Calculated properties

Q: What does r²SCAN give for a neutral Ba-on-Ca antisite in Ba3CaMg [Cmcm] (30-atom cell)?
A: The DOS within ~0.4 eV of E_F is 1.360 states/eV per atom.

Q: What does r2SCAN+SOC give for a W-for-Nb substitution (next to 3 C and 3 N) in hexagonal TaNb2CN2 [P-6m2] (1 in 16)?
A: The DOS within ~0.4 eV of E_F is 0.303 states/eV per atom.

Q: What does PBEsol give for the (100) surface of KInTe2 [I4/mcm] (17.1 Å film)?
A: The surface energy σ is 0.2 J m-2.

Q: What does PBEsol give for rock-salt CdSe?
A: The DOS within ~0.4 eV of E_F is 0.335 states/eV per atom.

Q: What does HSE06 give for tetragonal BaPd2InAl (1 0 0) [P4/nmm] (6.8 Å film)?
A: The computed energy gap is 0.0 eV.

Q: What does HSE06 give for Cd substituting for Ga in Cr3GaN [R-3m] (1 in 7)?
A: The DOS within ~0.4 eV of E_F is 0.591 states/eV per atom.

Task: estimate the PBEsol result for orthorhombic Sc6IrAg5 (0 1 0) [Cmmm] (21.4 Å film).
Answer: surface energy σ 1.3 J m-2

Task: estimate the HISS result for a freestanding sheet of rhombohedral CaTlTeI [R3m] (3 layers).
Answer: computed energy gap 0.0 eV

Q: What does optB88-vdW give for a (11-20) slab of ordered Hf0.5Ti0.5Ni (about 8 Å thick (on the ordered crystal's own axes), with Pt for the outermost Ni)?
A: The DOS within ~0.2 eV of E_F is 0.913 states/eV per atom.

Q: What does OFR2 give for ZrTiGe [P-62m] (remark: doubtful: it includes the strain energy of another functional's geometry)?
A: The E_mix (ref. Zr2Ge and Ti2Ge, both P-62m) is 154.7 meV per atom.

Task: estimate the LDA (VWN) result for rhombohedral MgPd3In3 [R-3m].
Answer: DOS within ~0.4 eV of E_F 0.409 states/eV per atom

Task: estimate the r2SCAN+rVV10 result for orthorhombic Ti3Pd4Al [Pmma].
Answer: DOS within ~0.4 eV of E_F 0.784 states/eV per atom, spin polarisation in the vicinity of the Fermi level 22.89 % and maximum local spin moment 0.882 Bohr magnetons

Task: estimate the HSE06 result for hexagonal Hf3Ti3GeSi2 (10-10) [P-62m] (6.0 Å film).
Answer: DOS within ~0.2 eV of E_F 0.825 states/eV per atom

Task: estimate the HSE06 result for neutral antisite Ir on the Ge sublattice (4-fold site) in tetragonal La2Ir4RhGe3 [P-4m2] (30-atom cell, from the pure elements) (remark: doubtful: it includes the strain energy of another functional's geometry).
Answer: ΔE_f 1.8 eV

Task: estimate the r2SCAN+rVV10 result for tetragonal IrNi3CuAl5 [P4mm].
Answer: enthalpy of formation -0.7 eV atom⁻¹

Q: What does HSE06 give for the (10-11) surface of FeRh4Si2 [R-3m] (3.5 Å film) (remark: doubtful: it includes the strain energy of another functional's geometry)?
A: The surface energy σ is 2.0 J m-2.

Q: What does r²SCAN give for a Pt-for-Ga substitution in zinc-blende GaN [F-43m] (1 in 27)?
A: The cell parameter a is 4.512 angstrom, the mean distance between the dopant and its 4 nearest neighbours is 2.100 angstrom and the atomic volume change ΔΩ/Ω_0 is 0.963 %.

Task: estimate the r2SCAN+rVV10 result for a neutral missing Ta atom (next to 4 Mo and 4 Ta) in cubic Ta3Mo [Fm-3m] (32-atom cell).
Answer: DOS within ~0.4 eV of E_F 0.977 states/eV per atom

Q: What does HSE06 give for a (100) slab of Ru2Co3 (about 11 Å thick ({211} on the underlying cubic axes), with Fe for the outermost Ru)?
A: The magnetization M is 1.9 μB/atom.

Q: What does vdW-DF2 give for hexagonal MgScAu2 (10-10) [P6_3/mmc] (11.8 Å film)?
A: The workfunction is 3.8 eV.

Task: estimate the HSEsol result for rhombohedral Ni2AuSn4 [R-3m].
Answer: DOS within ~0.4 eV of E_F 0.285 states/eV per atom

Task: estimate the r²SCAN result for a P-for-Se substitution in orthorhombic ordered HgS0.25Se0.5Te0.25 [Pmm2] (1 in 8).
Answer: cell parameter a 4.361 angstrom, unit-cell edge length b 8.754 angstrom, length of lattice vector c 6.199 angstrom, mean distance between the dopant and its 4 nearest neighbours 2.459 angstrom and atomic volume change ΔΩ/Ω_0 -1.279 %

Task: estimate the AM05 result for monoclinic ordered AgSbSe2.5S0.5 [Cm].
Answer: DOS within ~0.4 eV of E_F 0.447 states/eV per atom and E_mix (ref. AgSbSe3 and AgSbS3, both C2/m) 5.724 meV per atom

Q: What does r2SCAN+D3(BJ) give for Sc3Hf2NbN6 [C2/m]?
A: The DOS within ~0.4 eV of E_F is 0.293 states/eV per atom.